Simulation summary

magnesium orthosilicate in R-3
functional: DFT (r2SCAN)
energy of formation: -3.04 eV per atom
experiment: Mg2SiO4 (olivine, Pnma): formation enthalpy = -508.2 kcal/mol (298 K)

Mg2Au3SbO6 in C2/m
functional: hybrid DFT (HSE06)
energy of formation: -1.38 eV per atom

ytterbium nickel boride Yb3Ni7B2 in R-3m
functional: DFT (r2SCAN)
energy of formation: -0.45 eV per atom

barium scandium selenide BaSc6Se9 in P-31m
functional: DFT (r2SCAN)
energy of formation: -2.00 eV per atom

magnesium zinc oxide MgZn3O4 in I-42m
functional: r²SCAN+rVV10
energy of formation: -1.97 eV per atom

Li2Si6O13 in P-1
functional: DFT (r2SCAN)
energy of formation: -2.92 eV per atom

palladium scandium telluride PdSc2Te2 in P-3m1
functional: r²SCAN+rVV10
energy of formation: -0.85 eV per atom

Ba2SrMgTa2O9 in P3m1
functional: DFT (r2SCAN)
energy of formation: -3.31 eV per atom

Cs3PS4 in Pnma
functional: DFT (r2SCAN)
energy of formation: -1.22 eV per atom

indium gallium aluminum telluride InGaAl4Te6 in Cm
functional: HSE06+D3
energy of formation: -0.38 eV per atom

SrCdB8O14 in Pm
functional: DFT (r2SCAN)
energy of formation: -2.60 eV per atom

CsHf12Ge12Sb8Te4 in Fmmm
functional: r²SCAN+rVV10
energy of formation: -0.63 eV per atom